Calculations on Pb incorporated on the Sb sublattice (Pb_{Sb}) in a sheet of OSbSe (1 in 10) with DFT (r2SCAN) (remark: doubtful: it includes the strain energy of another functional's geometry) yield an energy of substitution of -0.07 eV.
With hybrid DFT (HSE06), we obtain for Sn incorporated on the Ga sublattice (Sn_{Ga}) in CGaNTi3 (P-3m1, no. 164) (1 in 8) an energy of substitution of 0.25 eV.
Calculations on Au incorporated on the Zn sublattice (Au_{Zn}) (site 2 of 3) in Al3La2SiZn4 (C222, no. 21) (1 in 12) with DFT (PBEsol) yield an energy of substitution of -0.90 eV.
With DFT (PBEsol), we obtain for P incorporated on the S sublattice (P_{S}) (5-fold site) in AuLaS2 (Pbcm, no. 57) (1 in 16) (remark: doubtful) an energy of substitution of 2.42 eV.
With optB86b-vdW, we obtain for Bi incorporated on the Sb sublattice (Bi_{Sb}) in Mg2NiRhSb2 (C2/c, no. 15) (1 in 8) (remark: doubtful: it includes the strain energy of another functional's geometry) an energy of substitution of 0.58 eV.
With hybrid DFT (HSE06), we obtain for Se incorporated on the As sublattice (Se_{As}) in AsIrTe (P213, no. 198) (1 in 8) (remark: doubtful: it includes the strain energy of another functional's geometry) an energy of substitution of 1.17 eV.
With hybrid DFT (HSE06), we obtain for I incorporated on the Br sublattice (I_{Br}) (site 1 of 3) in Br3CuK2 (Pnma, no. 62) (1 in 24) (remark: doubtful: it includes the strain energy of another functional's geometry) an energy of substitution of 0.53 eV.
Calculations on Au incorporated on the Sn sublattice (Au_{Sn}) in stannite-type Cu2HgSnTe4 (1 in 4) with MACE-MPA-0 (machine-learned potential) yield an energy of substitution of 0.87 eV.